## NaNbO2 (space group P6_3/mmc)
r²SCAN results
phonon thermal conductivity κ_ph in the direction where it is highest, from the Boltzmann equation with r2SCAN at 300 K: 41.56 W/m-K

## TiAuAl (space group P6_3/mmc)
r²SCAN results
mass per unit volume: 9.19 g/cm^3
energy relative to competing phases: -33 meV atom⁻¹
cohesive energy of the solid: 4.46 eV atom⁻¹
density of states at the Fermi energy: 0.57 per eV per atom